Bi4Ge4O10(BO4)(AsO4) in P-1 / DFT-HSE06 / ΔEf: -1.52 eV atom⁻¹
ZrPtSi in Pnma / DFT-r2SCAN / ΔEf: -1.24 eV atom⁻¹
LiCa2IBr2ClF in P-1 / r2SCAN+rVV10 / ΔEf: -2.47 eV atom⁻¹
Eu2Sr2Te3 in R-3m, no. 166 / r2SCAN+rVV10 / ΔEf: -1.65 eV atom⁻¹
TiZr2Hf2RbN6 in P-3m1, no. 164 / DFT-r2SCAN / ΔEf: -1.71 eV atom⁻¹
AlCo2Si3 in Pn-3m, no. 224 / DFT-r2SCAN / ΔEf: -0.38 eV atom⁻¹
ThPbO4 in P21/c, no. 14 / r2SCAN+rVV10 / ΔEf: -2.58 eV atom⁻¹
SnW2VTa4S2 in P4/mmm, no. 123 / DFT-r2SCAN / ΔEf: -0.33 eV atom⁻¹
EuBO3 in R-3c, no. 167 / DFT-r2SCAN / ΔEf: -2.96 eV atom⁻¹
NaSiB3 in R-3m, no. 166 / DFT-r2SCAN / ΔEf: -0.15 eV atom⁻¹
Ba2SrO4 in P4/nmm, no. 129 / DFT-r2SCAN / ΔEf: -2.50 eV atom⁻¹
TcTiZr in P3m1, no. 156 / DFT-PBEsol / ΔEf: -0.23 eV atom⁻¹
Ta4Se9 in P3m1, no. 156, no spin / r2SCAN+D4 / ΔEf: -0.78 eV atom⁻¹
BeBa2SiO2N2 in Cmc21, no. 36 / r2SCAN+rVV10 / ΔEf: -2.12 eV atom⁻¹
RbKLi2O2 in C2/m / r2SCAN+rVV10 / ΔEf: -1.58 eV atom⁻¹
Zn8I2O15 in P-31m, no. 162 / DFT-r2SCAN / ΔEf: -1.04 eV atom⁻¹
Al3ScF12 in R-3c, no. 167 / DFT-r2SCAN / ΔEf: -3.94 eV atom⁻¹
Sn5Al8N8 in P3m1, no. 156 / DFT-r2SCAN / ΔEf: -1.17 eV atom⁻¹
LiTlBa2Mg4Mo2O24P4 in R3, no. 146 / r2SCAN+rVV10 / ΔEf: -2.63 eV atom⁻¹
W2Cu9Rb9S13 in P21, no. 4 / DFT-r2SCAN / ΔEf: -0.86 eV atom⁻¹
Al4HgMg9Se16 in P-3m1, no. 164 / DFT-r2SCAN / ΔEf: -1.21 eV atom⁻¹
Hg2AgZr3 in Cmmm, no. 65 / DFT-r2SCAN / ΔEf: -0.18 eV atom⁻¹
Ti35N36 in P2/m, no. 10 / DFT-r2SCAN / ΔEf: -1.93 eV atom⁻¹
Ni8O7 in P-3m1, no. 164 / DFT-r2SCAN / ΔEf: -1.03 eV atom⁻¹